DFT results

Calculations on monoclinic Pb₂OF₅ in C2/m with PBE yield a calculated lowest direct bandgap of 1.602 eV.

Calculations on trigonal MoSnS₂Se₂ in P3m1 (+1.5% biaxial strain in the (0001) plane) with rVV10 yield a density of states within about 0.4 eV of the Fermi energy of 0.285 states/eV per atom, a strain-induced change in total energy of 4.698 meV atom⁻¹ and a ⟨σ_∥⟩ (tension positive) of 1.900 GPa.

Calculations on Ag4Cr3NiO8 in P2/m with PBE+U yield a unit cell dimension a of 5.320 angstrom, a lattice constant b of 5.993 angstrom, a cell length c of 6.251 angstrom and a conventional-cell β of 109.9 °.

Calculations on orthorhombic AlSc₂YN₄ in Pmm2 with MACE-MPA-0 (machine-learned potential) yield a formation enthalpy of -1.54 eV atom⁻¹.

Calculations on monoclinic Zn₆MgO₇ in Cm with PBE0@PBE yield a calculated VBM–CBM gap of 3.34 eV.

Calculations on tetragonal MoWO₆ in P4cc (-1.5% biaxial strain in the (100) plane) with PBEsol yield a calculated VBM–CBM gap of 0.83 eV.

Calculations on rhombohedral ScAgF₄ in R-3m with SevenNet-0 (machine-learned potential) yield an average volume per atom of 13.7 Å^3/atom.

With rev-vdW-DF2, we obtain for monoclinic ZnSnO₂ in Pm a shortest O–neighbor distance in the first coordination shell of 1.913 angstrom and a longest O–neighbour distance in the first coordination sphere of 2.137 angstrom.

Calculations on trigonal CdPb₂I₆ in P3m1 with LDA yield a direction-averaged hole mass m_h (harmonic mean) of 0.653 mₑ, a VRH shear modulus G of 8.35 GPa, an isotropic Young's modulus in the Voigt–Reuss–Hill (VRH) scheme of 21.68 GPa, a C11 of 34.90 GPa and a C12 of 14.86 GPa.

With PBEsol, we obtain for Co3Cu3Sn2 in Pmm2 a total magnetic moment per atom of 0.30 μ_B/atom.

With RPBE+D3(BJ), we obtain for trigonal SnSi₃C₄ in P3m1 (+2.25% biaxial strain in the (0001) plane) a calculated VBM–CBM gap of 1.52 eV.

With Stillinger-Weber (force field), we obtain for monoclinic Zn₄Cd₂S₃Te₃ in Cm (+3% biaxial strain in the (001) plane, other dimensions held) a strain-induced change in total energy of 21.44 meV atom⁻¹ and a ⟨σ_∥⟩ (tension positive) of 4.194 GPa.